Q: What does DFT (r2SCAN) give for CuZn2Ga8 (C2/m)?
A: The Zn NQCC (absolute value) is 13.0 MHz and the maximum zinc nuclear quadrupole resonance (NQR) frequency is 3.80 MHz.

Task: estimate the r2SCAN+rVV10 result for C11H11NO2 (P21/m, No. 11).
Answer: convex hull distance ΔE_hull 237 meV per atom, E_coh per atom 4.97 eV atom⁻¹ and crystal density 1.41 g/cm³

Q: What does DFT (r2SCAN) give for K2TeClF5 (P21/c, No. 14)?
A: The elastic stiffness C44 is 9.1 GPa, the elastic stiffness C55 is 5.9 GPa, the elastic stiffness C66 is 16.6 GPa, the elastic stiffness C15 is -1.5 GPa, the elastic stiffness C25 is -0.3 GPa and the elastic stiffness C35 is -1.2 GPa.

Task: estimate the DFT (r2SCAN) result for the Hf-Ti-Zn compound Hf2TiZn6 (P6/mmm, No. 191).
Answer: ⟨V_Bader⟩(Hf) 15.4 Å³, ⟨V_Bader⟩(Ti) 12.3 Å³ and ⟨V_Bader⟩(Zn) 16.9 Å³

Q: What does DFT (r2SCAN) give for Ag2AuF3 (silver gold fluoride) (C2/m, No. 12)?
A: The worst-axis ρ_0λ is 324 ×10⁻¹⁶ Ω m² and the transport spin polarisation is -5 %.

Q: What does DFT (r2SCAN) give for the La-Y-Mg compound LaYMg2 (P4/mmm, No. 123) (remark: metallic, and in good metals electrons carry most of the heat)?
A: The Pugh ratio (K/G) is 1.72, the longitudinal wave velocity is 4.15 km s⁻¹, the v_t is 2.38 km s⁻¹, the Debye-averaged speed of sound is 2.64 km s⁻¹, the T_Debye is 254 K and the minimum lattice thermal conductivity is 0.52 W m⁻¹ K⁻¹.

Q: What does r2SCAN+rVV10 give for Y8GeTe3S3 (R-3m, No. 166)?
A: The Y 4d electron count per atom (filled states) is 2.2, the E_F-referenced center of mass of the occupied Y 4d partial DOS is -3.00 eV, the Ge 4s electron count per atom (filled states) is 1.4, the E_F-referenced center of mass of the occupied Ge 4s partial DOS is -8.55 eV, the Ge 4p electron count per atom (filled states) is 3.2 and the E_F-referenced center of mass of the occupied Ge 4p partial DOS is -2.08 eV.

Q: What does DFT (r2SCAN) give for SrRhTeO6 (P-31c)?
A: The absolute value of the spin moment μ_S at the Rh site (SOC included) is 0.51 Bohr magnetons and the total spin magnetic moment with spin-orbit coupling is 0.99 μB per formula unit.